Within r²SCAN, Al on Si's site next to Zn on Si's site in diamond cubic Si in Fd-3m (charge -1) (remark: such values missed their lab check; one k-point can split like atoms by about 0.3 eV; the frozen core may make Si's shifts 10 to 20% too large) is found to have an initial-state Si 2p BE shift vs. pristine bulk (one atom at 2.9 Å from the defect center, lower-valued of 2 distinct environments there) of -0.80 eV, an initial-state ΔE_B(Si 2p) w.r.t. perfect crystal (avg. of 2 atoms at r = 2.9 Å from defect center, higher-valued of 2 site types at this r) of -0.74 eV, a ΔE_B(Si 2p) relative to the perfect crystal (initial state, mean of 3 atoms 3.1 Å from the defect centre) of -0.62 eV, a ΔE_B(Si 2p) relative to the perfect crystal (initial state, mean of 2 atoms 4.0 Å from the defect centre) of -0.38 eV, a ΔE_B(Si 2p) relative to the perfect crystal (initial state, mean of 2 atoms 4.1 Å from the defect centre) of -0.31 eV and a ΔE_B(Si 2p) relative to the perfect crystal (initial state, mean of 3 atoms 4.7 Å from the defect centre) of -0.21 eV.
Within r²SCAN, a silicon monovacancy (VSi) in alpha-quartz silica in No. 154 (q = -4) (remark: such values missed their lab check; an unsure alignment; the frozen core may make Si's shifts 10 to 20% too large) is found to have an initial-state shift in Si 2p core-electron binding energy (ΔCEBE) from its perfect-crystal value, for a single atom 6.0 Å from the defect center of -3.82 eV.
A nitrogen monovacancy adjacent to a silicon-on-nitrogen antisite (VN–SiN) in beta-silicon nitride in No. 176 (+2 charge state, on two nitrogen sites, one coordinated by 3 Si at 1.73 to 1.74 Å and the other by 3 Si at 1.73 Å) was studied in r²SCAN (remark: such values missed their lab check; the frozen core may make Si's shifts 10 to 20% too large), where its initial-state shift in Si 2p core-electron binding energy (ΔCEBE) from its perfect-crystal value, for a single atom 1.3 Å from the defect center equals -1.47 eV, its initial-state shift in Si 2p core-electron binding energy (ΔCEBE) from its perfect-crystal value, for a single atom 1.4 Å from the defect center equals 0.55 eV, its initial-state shift in Si 2p core-electron binding energy (ΔCEBE) from its perfect-crystal value, for a single atom 1.9 Å from the defect center equals 1.37 eV, its initial-state shift in Si 2p core-electron binding energy (ΔCEBE) from its perfect-crystal value, for a single atom 2.8 Å from the defect center equals 0.18 eV, its initial-state shift in Si 2p core-electron binding energy (ΔCEBE) from its perfect-crystal value, for a single atom 3.0 Å from the defect center equals 1.31 eV and its initial-state shift in Si 2p core-electron binding energy (ΔCEBE) from its perfect-crystal value, for a single atom 3.3 Å from the defect center equals 0.20 eV.
Within r²SCAN, C on N's site in Si2N2O in Cmc21 (charge +1) (remark: such values missed their lab check; the frozen core may make Si's shifts 10 to 20% too large) is found to have a ΔE_B(Si 2p) relative to the perfect crystal (initial state, mean of 3 atoms 1.8 Å from the defect centre) of 0.55 eV, an initial-state Si 2p BE shift vs. pristine bulk (one atom at 3.2 Å from the defect center, lower-valued of 2 distinct environments there) of 0.63 eV, an initial-state ΔE_B(Si 2p) w.r.t. perfect crystal (one atom at r = 3.2 Å from defect center, higher-valued of 2 site types at this r) of 0.71 eV and an initial-state shift in Si 2p core-electron binding energy (ΔCEBE) from its perfect-crystal value, for a single atom 3.5 Å from the defect center of 0.70 eV.